Simulation summary

the reaction AlH3(N(CH3)3)* → AlH3* + N(CH3)3* on Al/Ni-terminated NiAl(110) precovered with 3.2 PF3 per nm² (simulation cell of 0.94 nm² in the surface plane) was studied in rev-vdW-DF2 (remark: this method missed its lab check on clean surfaces' barriers; no saddle was found on the path; the clean surface's value is doubtful), where its highest energy along the proposed pathway minus the clean-surface value, both relative to the gas phase equals 0.05 eV.
the surface reaction SiHCl3* → SiCl3* + H* on silicon-terminated NiSi2(111) precovered with 5.2 CH2CHCH2/nm² (simulation cell of 1.15 nm² in the surface plane) was studied in optB88-vdW//rev-vdW-DF2 (remark: the same calculation in rev-vdW-DF2 missed its lab check on clean surfaces' barriers; the layer has a lower arrangement that the search missed; the surface itself rearranges; the search may have missed a lower arrangement of the layer; no saddle was found on the path; it binds differently on the clean surface), where its highest energy along the proposed pathway minus the clean-surface value, both relative to the gas phase equals 0.34 eV.
Within rev-vdW-DF2, the formation of Al(CH3)2* and Cl* from Al(CH3)2Cl* on the Al/Ir-terminated IrAl(110) slab with PF3 preadsorbed at a surface density of 2.9 nm⁻² (simulation cell of 1.02 nm² in the surface plane) (remark: this method missed its lab check on clean surfaces' barriers; no saddle was found on the path; the clean surface's value is doubtful) is found to have a highest energy along the proposed pathway minus the clean-surface value, both relative to the gas phase of 0.17 eV.